WC predicts that ZnBeSi2Sb2P2 (C2, #5) (remark: doubtful: it includes the strain energy of another functional's geometry) has a ΔE_mix vs. I-4 BeZnSi2P4 and I-4 BeZnSi2Sb4 of 72.20 meV per atom.
r²SCAN predicts that ZnCdMg2O4 (P-4m2, #115) ((001) plane strained biaxially by +2%) has a strain along the (001) plane normal of -3.276 %.
HSE06 gives LiRb2Sb (Cmcm, #63) a volume of 40 Å³/atom.
PBEsol predicts that W2VTiN4 (Amm2, #38) has a D(E) averaged from about 0.2 eV below to about 0.2 eV above EF of 0.311 states/eV per atom, an arithmetic mean of the Voigt and Reuss shear moduli of 257.7 GPa, an E_Hill of 627.0 GPa, a ν (Hill average) of 0.217, a vL (polycrystal) of 7.876 km s⁻¹ and a transverse sound velocity vt of the polycrystalline aggregate of 4.738 km s⁻¹.